{"formula": "orthorhombic Cu-Al compound CuAl2", "sg": "Cmmm, orthorhombic", "case": "neutral Cu vacancy (V_Cu), in the copper-rich limit, using a cell of 36 atoms", "xc": "PET-OMat-S (machine-learned potential)", "E_f [eV]": 0.57}
{"formula": "trigonal MoTiS2Se2", "sg": "P3m1, trigonal", "case": "neutral Mo-on-Ti antisite (Mo_Ti), 24-atom supercell, referenced to the pure elements", "xc": "rVV10", "E_f [eV]": 1.66}
{"formula": "rhombohedral LaBa2SbO6", "sg": "R-3, rhombohedral", "case": "neutral Sb-on-La antisite (Sb_La), 40-atom supercell, referenced to the pure elements", "xc": "DFT-LDA", "remark": "doubtful: it includes the strain energy of another functional's geometry", "E_f [eV]": 6.10}
{"formula": "trigonal Zn4S3Se", "sg": "P3m1, trigonal", "case": "neutral S vacancy (V_S) (site 1 of 3), 32-atom supercell, referenced to the pure elements", "xc": "r2SCAN+rVV10", "E_f [eV]": 4.40}
{"formula": "ZnCo2S4", "sg": "Fd-3m", "case": "neutral Zn vacancy, 28-atom cell, from the pure elements", "xc": "MACE-MPA-0 (machine-learned potential)", "E_f [eV]": 1.65}
{"formula": "orthorhombic RbKAl2F8 (rubidium potassium aluminum fluoride)", "sg": "Cmmm, orthorhombic", "case": "neutral F vacancy (V_F) (site 1 of 3), 24-atom supercell, referenced to the pure elements", "xc": "SevenNet-l3i5 (machine-learned potential)", "E_f [eV]": 5.63}
{"formula": "hexagonal TaWTe4 (tantalum tungsten telluride)", "sg": "P-6m2, hexagonal", "case": "neutral Ta-on-W antisite (Ta_W), 24-atom supercell, referenced to the pure elements", "xc": "rev-vdW-DF2", "E_f [eV]": -0.79}
{"formula": "hexagonal InMnO3 (indium manganese oxide)", "sg": "P63/mmc, hexagonal", "case": "neutral In-on-Mn antisite (In_Mn), 30-atom supercell, referenced to the pure elements", "xc": "GGA-PBE", "remark": "not the ground state; doubtful: it includes the strain energy of another functional's geometry", "E_f [eV]": 1.41}
{"formula": "trigonal InGa4AlN6 (indium gallium aluminum nitride)", "sg": "P3m1, trigonal", "case": "neutral Li interstitial (Li_i), 36-atom supercell, referenced to the pure elements", "xc": "GGA-PBE", "E_f [eV]": 0.93}
{"formula": "orthorhombic NiSb2 (nickel antimonide)", "sg": "Pnnm, orthorhombic", "case": "neutral Ni vacancy (V_Ni), in the nickel-rich limit, using a cell of 24 atoms", "xc": "GGA-PBE", "E_f [eV]": 1.51}
{"formula": "tetragonal InGa3Al2P6 (indium gallium aluminum phosphide)", "sg": "P-4m2, tetragonal", "case": "neutral Al vacancy (V_Al), 24-atom supercell, referenced to the pure elements", "xc": "GGA-PBE", "remark": "doubtful: it includes the strain energy of another functional's geometry", "E_f [eV]": 4.66}
{"formula": "trigonal InGaAsSb", "sg": "P3m1, trigonal", "case": "neutral As vacancy (V_As) (next to 4 In), 36-atom supercell, referenced to the pure elements", "xc": "GGA-PBE", "remark": "doubtful", "E_f [eV]": 2.08}
{"formula": "trigonal Hg3SeTe2", "sg": "P3m1, trigonal", "case": "neutral Hg-on-Te antisite (Hg_Te) (site 2 of 2), 24-atom supercell, referenced to the pure elements", "xc": "PET-OMAD-S (machine-learned potential)", "E_f [eV]": 1.20}
{"formula": "monoclinic Ge2STe", "sg": "Cm, monoclinic", "case": "neutral Te-on-S antisite (Te_S), 36-atom supercell, referenced to the pure elements", "xc": "SevenNet-l3i5 (machine-learned potential)", "E_f [eV]": 0.42}
{"formula": "hexagonal NbWTe4 (niobium tungsten telluride)", "sg": "P-6m2, hexagonal", "case": "neutral Nb-on-Te antisite (Nb_Te) (next to 3 W), 24-atom supercell, referenced to the pure elements", "xc": "GGA-PBE", "remark": "doubtful: it includes the strain energy of another functional's geometry", "E_f [eV]": 2.48}
{"formula": "tetragonal Ti6InAlC2 (titanium indium aluminum carbide)", "sg": "P4/mmm, tetragonal", "case": "neutral Ti vacancy (V_Ti) (site 3 of 3), 30-atom supercell, referenced to the pure elements", "xc": "SevenNet-0 (machine-learned potential)", "E_f [eV]": 2.97}
{"formula": "trigonal VTaNbC3 (vanadium tantalum niobium carbide)", "sg": "P3m1, trigonal", "case": "neutral C interstitial (C_i), 24-atom supercell, referenced to the pure elements", "xc": "DFT-LDA", "E_f [eV]": 4.59}
{"formula": "rhombohedral Sc-Al compound ScAl", "sg": "R-3m, rhombohedral", "case": "neutral H interstitial (H_i), biaxially strained by +4.5% in the (111) plane, supercell of 32 atoms, scandium-rich", "xc": "GGA-PBEsol", "E_f [eV]": -0.10}
{"formula": "monoclinic GaAl3N4 (gallium aluminum nitride)", "sg": "Cm, monoclinic", "case": "neutral N vacancy (V_N) (site 2 of 4), 32-atom supercell at -2.25% equibiaxial strain in (001) ({10-11} in the parent's Miller-Bravais indices), pure elements as reservoirs", "xc": "SevenNet-0 (machine-learned potential)", "E_f [eV]": 5.37}
{"formula": "monoclinic Mo2W2S5Se3", "sg": "Pm, monoclinic", "case": "neutral Mo-on-W antisite (Mo_W) (next to 4 S and 2 Se), 24-atom supercell, referenced to the pure elements", "xc": "rev-vdW-DF2", "remark": "doubtful: it includes the strain energy of another functional's geometry", "E_f [eV]": -0.27}
{"formula": "monoclinic Ga7AlAs8 (gallium aluminum arsenide)", "sg": "Pm, monoclinic", "case": "neutral As-on-Ga antisite (As_Ga) (site 5 of 5), 32-atom supercell, referenced to the pure elements", "xc": "r²SCAN", "E_f [eV]": 2.37}
{"formula": "monoclinic TiZrHf6C2N6", "sg": "Pm, monoclinic", "case": "neutral C-on-N antisite (C_N) (site 1 of 6), 32-atom supercell, referenced to the pure elements", "xc": "r²SCAN", "remark": "doubtful: it includes the strain energy of another functional's geometry", "E_f [eV]": 1.32}
{"formula": "monoclinic Al3BP4", "sg": "Cm, monoclinic", "case": "neutral B vacancy (V_B), 32-atom supercell, referenced to the pure elements", "xc": "PET-OMat-S (machine-learned potential)", "remark": "doubtful: the cell, or its vacuum, may be too small for this result", "E_f [eV]": 1.28}
{"formula": "orthorhombic AlIn3P3Sb", "sg": "Amm2, orthorhombic", "case": "neutral In-on-Sb antisite (In_Sb), 32-atom supercell, referenced to the pure elements", "xc": "PET-OMat-S+D3(BJ) (machine-learned potential)", "E_f [eV]": 1.92}